compound; symmetry; system; method; remark; result
Mg2HgZnSe4; R3m; -; LMBJ; -; theoretical min. direct gap 1.585 eV
InSe; I4/mmm; -; PET-MAD-S 1.6 (machine-learned potential); doubtful: it includes the strain energy of another functional's geometry; structural energy difference relative to the R3m form 73.80 meV per atom
Al2F7K; Cmmm; -; DFT (r2SCAN); -; ΔHf -3.59 eV atom⁻¹
RuTi2Zn; P4/mmm; uniaxial [001] strain of -1%; DFT (r2SCAN); -; "length of lattice vector a 3.097 Å; unit-cell parameter c 6.156 Å; density ρ 7.373 g/cc; nearest-neighbor distance averaged over all atoms 2.665 Å; d_min(Zn–first shell) 2.702 Å; longest Zn–X distance (X = first-shell neighbor) 2.702 Å"